Calculated properties

r2SCAN predicts that the (1 0 0) surface plane of PdNiGeSi (Pmn21, No. 31) (10.0 Å thick) has an average distance from each atom to its closest neighbor of 2.336 Å, a film thickness (nucleus to nucleus) of 8.500 Å and a minimum interatomic distance of 2.193 Å.
SevenNet-l3i5 (machine-learned potential) predicts that the (0 1 0) surface plane of M-terbium orthotantalate (5.5 Å thick) has a surface energy of 1.19 J m⁻².
HSE06 predicts that the (10-10) surface plane of YbAuSb (P63mc, No. 186) (4.0 Å thick) (remark: doubtful) has a calculated minimum direct band gap of 0.531 eV.
r2SCAN+D4 gives an isolated sheet of dibismuth tritelluride (Bi2Te3) (R3m, No. 160) (2-layer slab) a calculated minimum direct band gap of 0.908 eV. As measured, bulk Bi2Te3 (R-3m) has a smallest direct gap of 0.18 eV.
r2SCAN gives the (010) surface of La2NiPtO6 (P21/c) (8.5 Å film) a surface energy of 1.54 J m⁻².
r2SCAN predicts that the Lu_Ta defect (site 2 of 2) in 4Hb-tantalum(IV) selenide (P63/mmc, No. 194) (site fraction 1/12) has a DOS within ~0.4 eV of EF of 0.503 states/eV per atom.
PBEsol gives the (1 0 0) surface plane of iron hemiboride (Fe2B) (I4/mcm, No. 140) (7.5 Å thick) an average distance from each atom to its closest neighbor of 2.083 Å, a film thickness (nucleus to nucleus) of 6.472 Å and a minimum interatomic distance of 2.078 Å.
r2SCAN predicts that the (11-20) surface plane of AgCu3Ni2Sn2 (R-3m, No. 166) (10.7 Å thick) has a DOS within ~0.2 eV of EF of 0.408 states/eV per atom.
HSEsol predicts that the (10-10) surface of Ti3W3Al2 (R32) (4.1 Å film) (remark: doubtful: it includes the strain energy of another functional's geometry) has a surface energy of 2.44 J m⁻².
PBEsol predicts that La2GaAl4Si (Amm2, No. 38) (remark: doubtful) has a DOS within ~0.4 eV of EF of 0.326 states/eV per atom and an E_mix (ref. La2GaAl5 and La2GaSi5, both Amm2) of -25.74 meV atom⁻¹.
r2SCAN gives the (110) surface of Ir8Cu (I4/mmm) (5.7 Å film) an average distance from each atom to its closest neighbor of 2.617 Å, a film thickness (nucleus to nucleus) of 3.625 Å and a minimum interatomic distance of 2.608 Å.
PET-OMat-S (machine-learned potential) predicts that the (100) surface of ZrMoSi (Pnma) (3.5 Å film) has a surface energy of 2.44 J m⁻².